We ran r2SCAN+rVV10//rev-vdW-DF2 on MoO$_2$F$_2$(ads) → MoOF$_2$(ads) + O(ads) on Mo(110) at a CH$_3$ precoverage of 7.1 nm⁻² (1.12 nm² cell) (remark: the same calculation in rev-vdW-DF2 missed its lab check on clean surfaces' barriers; the clean surface was searched harder than the layer) and found that its energy of the transition state less that on the clean surface, both relative to the gas is 1.69 eV.

When gaseous Si(NEtMe)(OMe)3 (name: (ethylmethylamino)trimethoxysilane) is calculated with binary-encounter-Bethe (BEB) theory on G0W0 levels//ωB97X-D3(BJ) (remark: this method missed its lab check), the peak total electron-impact ionization cross section is 28.4 Å².

When the etch step (*Ge)SiHCl2 + HF(g) → *GeH + SiHCl2F(g) (HF breaking the last Si-Ge back bond) on H/Ge(111) at a coverage of one H on every top-layer Ge atom (1.25 nm² cell) is calculated with r2SCAN+rVV10, the length of the new Ge-H bond in the product is 1.54 Å.

When interstitially incorporated Ge in amorphous W$_{50}$Si$_{20}$N$_{30}$ (relaxed from the largest voids, mean over sites) is calculated with r2SCAN (remark: a learned potential made the glass), the Bader charge of Ge (at the easiest hop's saddle) is -0.14 e, the Bader volume of Ge (at the easiest hop's saddle) is 15.6 Å³, the magnetic moment of Ge (at the easiest hop's saddle) is 0 μB and the distance from Ge to its nearest atom (at the easiest hop's saddle) is 2.28 Å.

When the recoil ejection of H2O from the surface of hydroxylated monoclinic HfO$_2$($\bar{1}$11) surface carrying 2.3 terminal and 2.3 bridging OH per nm², modified by 0.8 added HCl per nm² (kick along the outward normal to the group H2O as a whole, which has 1 O-Hf bond to the surface and whose O lies 0.59 Å below the highest atom, 1.31 nm² cell at 0 K, one trajectory after a recoil of 1.709 eV) is calculated with r2SCAN molecular dynamics (remark: may be off, as the trajectory didn't conserve energy well), the magnetic moment within the H2O's atomic spheres (at 13.3 fs) is 0.00 μB, the magnetic moment within the H2O's atomic spheres (at 28.3 fs) is 0.00 μB, the magnetic moment within the H2O's atomic spheres (at 47.8 fs) is 0.00 μB, the magnetic moment within the H2O's atomic spheres (at 70.3 fs) is 0.00 μB and the magnetic moment within the H2O's atomic spheres (at 97.3 fs) is 0.00 μB.

We ran DLPNO-CCSD(T)/CBS//B3LYP-D4 plus ωB97M-V/SMD solvation on the aqueous oxidation of the Si-Si bond of SiF3-SiH2PH2 (a cluster model of phosphorus-doped silicon) by H2O2 (3 further explicit waters, etchant at 1 mol/L, multistep oxidation) (remark: this method missed its lab check; the change with temperature is unreliable) and found that its log10 of the Eyring rate per bond in s⁻¹ (80 °C, 1 mol/L of etchant) is 2.3.

We ran r2SCAN+rVV10 on the reaction Si-N + HBr → Si-Br + H-N of one molecule with one Si-N bond in Hf$_2$Si$_2$O$_5$N$_2$ glass (lowest found in a search over such bonds) (remark: barely checked against measurements; a learned potential made the glass; probably about 0.2 eV too low, to judge by coupled cluster on molecules; the search is unsure in glasses with a metal; the molecule may have easier ways to react; the attacked bond doesn't fully break; a higher saddle may lie on the way) and found that its transition-state energy (relative to the free gas and the empty glass) is 1.78 eV.

When Cl_i defect in amorphous In-Ga-Zn oxide, cation ratio In:Ga:Zn = 1:2:1 (at a site where it rests at charge -1 as a chloride ion, with Cl bonded to Zn at 2.27 Å, Zn at 2.57 Å, Fermi level at the conduction band minimum, against ½Cl2) is calculated with HISS (remark: a learned potential made the glass; not checked against measurements; one site in one model), the formation energy (charge -1) is -1.18 eV.